Q: What does r2SCAN give for ZnIr2S4 (Fd-3m)?
A: The vibrational free energy (50 K) is 47 meV/atom, the vibrational free energy (100 K) is 44 meV/atom, the vibrational free energy (200 K) is 32 meV/atom, the vibrational free energy (298 K) is 11 meV/atom, the vibrational free energy (600 K) is -95 meV/atom and the vibrational free energy (1000 K) is -294 meV/atom.

Task: estimate the r2SCAN result for KCu₄S₃ (P4/mmm, tetragonal).
Answer: vibrational free energy (50 K) 27 meV/atom, vibrational free energy (100 K) 21 meV/atom, vibrational free energy (200 K) -2 meV/atom, vibrational free energy (298 K) -37 meV/atom, vibrational free energy (600 K) -186 meV/atom and vibrational free energy (1000 K) -443 meV/atom

Q: What does r²SCAN+rVV10 give for Pb₂PdCl₆ (P2₁/c, monoclinic)?
A: The vibrational free energy (50 K) is 25 meV/atom, the vibrational free energy (100 K) is 18 meV/atom, the vibrational free energy (200 K) is -8 meV/atom, the vibrational free energy (298 K) is -45 meV/atom, the vibrational free energy (600 K) is -203 meV/atom and the vibrational free energy (1000 K) is -471 meV/atom.

Task: estimate the r²SCAN+rVV10 result for CdGaSbSe (R3m, rhombohedral).
Answer: vibrational free energy (50 K) 24 meV/atom, vibrational free energy (100 K) 18 meV/atom, vibrational free energy (200 K) -8 meV/atom, vibrational free energy (298 K) -44 meV/atom, vibrational free energy (600 K) -200 meV/atom and vibrational free energy (1000 K) -466 meV/atom

Task: estimate the r²SCAN+U result for SrNiO3 (Pm-3m).
Answer: vibrational free energy (50 K) 46 meV/atom, vibrational free energy (100 K) 43 meV/atom, vibrational free energy (200 K) 30 meV/atom, vibrational free energy (298 K) 8 meV/atom, vibrational free energy (600 K) -101 meV/atom and vibrational free energy (1000 K) -303 meV/atom

Task: estimate the r2SCAN result for AuAl (Pnma, orthorhombic).
Answer: vibrational free energy (50 K) 29 meV/atom, vibrational free energy (100 K) 24 meV/atom, vibrational free energy (200 K) 1 meV/atom, vibrational free energy (298 K) -32 meV/atom, vibrational free energy (600 K) -177 meV/atom and vibrational free energy (1000 K) -429 meV/atom

Task: estimate the r2SCAN result for HfNb₂C₃ (P-3m1, trigonal).
Answer: vibrational free energy (50 K) 70 meV/atom, vibrational free energy (100 K) 69 meV/atom, vibrational free energy (200 K) 60 meV/atom, vibrational free energy (298 K) 45 meV/atom, vibrational free energy (600 K) -37 meV/atom and vibrational free energy (1000 K) -202 meV/atom

Task: estimate the r²SCAN+rVV10 result for ZnIn₂SnSb₄ (I-42m, tetragonal).
Answer: vibrational free energy (50 K) 21 meV/atom, vibrational free energy (100 K) 14 meV/atom, vibrational free energy (200 K) -13 meV/atom, vibrational free energy (298 K) -52 meV/atom, vibrational free energy (600 K) -214 meV/atom and vibrational free energy (1000 K) -490 meV/atom